crystal, system, method, remark, shortest Pt-Pt bond distance [angstrom], d_max(Pt–Pt) [angstrom], distance from surface Pt to the bonded Ru atom of the adsorbate [angstrom]
"p(2×2)-O/Pt(111) (0.25 ML, fcc hollow)", "surface Pt atom (bonded to 9 Pt, and to Ru of the adsorbate; 1.2 Å below the adsorbate-free surface's top heavy atom; one of 2 alike) beside the adsorbed product of the step RuCp2 → Ru(C5H5)* + C5H5*, coverage 0.94 per nm²", r2SCAN+rVV10, the program warned about the relaxation's electronic state; the product may have lower forms, 2.73, 2.91, 2.66